DFT results

Task: estimate the DFT (r2SCAN) result for Mo segregated at the Σ3 (112)[1-10] symmetric tilt grain boundary in fcc Cu (substituted for the most compressed Cu atom, one solute atom per 0.63 nm² of grain boundary) (remark: this method missed its lab check).
Answer: segregation energy relative to a substitutional site in bulk Cu (negative = favorable segregation) 0.30 eV